We ran DFT (r2SCAN) on Hf2GaN [P63/mmc] and found that its mean imaginary part of the interband dielectric function from 800 to 2500 nm is 25.

When Ta3Mo [P4/nmm] is calculated with DFT (r2SCAN), the mean imaginary part of the interband dielectric function from 800 to 2500 nm is 26.

We ran r2SCAN+rVV10 on Ba2Pd2Sb [C2/c] and found that its mean imaginary part of the interband dielectric function from 800 to 2500 nm is 17.

We ran DFT (r2SCAN) on Tb2Ir3Ge5 [Ibam] and found that its mean imaginary part of the interband dielectric function from 800 to 2500 nm is 27.

We ran DFT (r2SCAN) on CaScTaIr2 [I-4m2] and found that its mean imaginary part of the interband dielectric function from 800 to 2500 nm is 27.

When Fe2RhAu [P4/mmm] is calculated with DFT (r2SCAN), the mean imaginary part of the interband dielectric function from 800 to 2500 nm is 23.

When Zr2GaGe3 [Amm2] is calculated with DFT (r2SCAN), the mean imaginary part of the interband dielectric function from 800 to 2500 nm is 28.

We ran DFT (r2SCAN) on Fe5Pd [Cmmm] and found that its mean imaginary part of the interband dielectric function from 800 to 2500 nm is 26.

We ran r2SCAN+rVV10 on TaNiS3 [P21/m] and found that its mean imaginary part of the interband dielectric function from 800 to 2500 nm is 15.

We ran DFT (r2SCAN) on TaMoAu [P21/m] and found that its mean imaginary part of the interband dielectric function from 800 to 2500 nm is 34.

When Hf2Au6Ga [C2/m] is calculated with DFT (r2SCAN), the mean imaginary part of the interband dielectric function from 800 to 2500 nm is 34.

We ran DFT (r2SCAN) on SmNiIn [P-62m] and found that its mean imaginary part of the interband dielectric function from 800 to 2500 nm is 29.

We ran DFT (r2SCAN) on Hf3NbC4 [R-3m] and found that its mean imaginary part of the interband dielectric function from 800 to 2500 nm is 19.

When Ni5In3Sn2 [Cmcm] is calculated with DFT (r2SCAN), the mean imaginary part of the interband dielectric function from 800 to 2500 nm is 27.

We ran r2SCAN+rVV10 on VSeS [R-3m] and found that its mean imaginary part of the interband dielectric function from 800 to 2500 nm is 18.

When ZrCo2B2 [P21/m] is calculated with DFT (r2SCAN), the mean imaginary part of the interband dielectric function from 800 to 2500 nm is 41.

When IrS2 [C2/m] is calculated with DFT (r2SCAN), the mean imaginary part of the interband dielectric function from 800 to 2500 nm is 12.

When YZnAl2 [Cmcm] is calculated with DFT (r2SCAN), the mean imaginary part of the interband dielectric function from 800 to 2500 nm is 37.

When La2Pd2Si3 [Cmcm] is calculated with DFT (r2SCAN), the mean imaginary part of the interband dielectric function from 800 to 2500 nm is 28.

When PdCu4Au3 [Pmma] is calculated with DFT (r2SCAN), the mean imaginary part of the interband dielectric function from 800 to 2500 nm is 23.

We ran r2SCAN+rVV10 on La6InSe5 [C2/m] and found that its mean imaginary part of the interband dielectric function from 800 to 2500 nm is 15.

We ran DFT (r2SCAN) on Y2Zn3Ga5 [Ibam] and found that its mean imaginary part of the interband dielectric function from 800 to 2500 nm is 38.

When Ni2Rh4IrPt [P4/mmm] is calculated with DFT (r2SCAN), the mean imaginary part of the interband dielectric function from 800 to 2500 nm is 91.

When PdPt6In [P4/mmm] is calculated with DFT (r2SCAN), the mean imaginary part of the interband dielectric function from 800 to 2500 nm is 54.

When CaRuRhB2 [I-4m2] is calculated with DFT (r2SCAN), the mean imaginary part of the interband dielectric function from 800 to 2500 nm is 3.4.

We ran DFT (r2SCAN) on Y2Cu3Ag [P4mm] and found that its mean imaginary part of the interband dielectric function from 800 to 2500 nm is 16.

We ran DFT (r2SCAN) on ScHf2ZrAs4 [P2/m] and found that its mean imaginary part of the interband dielectric function from 800 to 2500 nm is 11.

When ZrRuAl5 [P4/mmm] is calculated with DFT (r2SCAN), the mean imaginary part of the interband dielectric function from 800 to 2500 nm is 17.

We ran DFT (r2SCAN) on Li4Nd3Ge4 [Immm] and found that its mean imaginary part of the interband dielectric function from 800 to 2500 nm is 16.

We ran DFT (r2SCAN) on YCo2AlC [Cmcm] and found that its mean imaginary part of the interband dielectric function from 800 to 2500 nm is 28.

When Ba3Rh7Si2 [R-3m] is calculated with DFT (r2SCAN), the mean imaginary part of the interband dielectric function from 800 to 2500 nm is 45.

When LaPd7P2 [I4/mmm] is calculated with DFT (r2SCAN), the mean imaginary part of the interband dielectric function from 800 to 2500 nm is 23.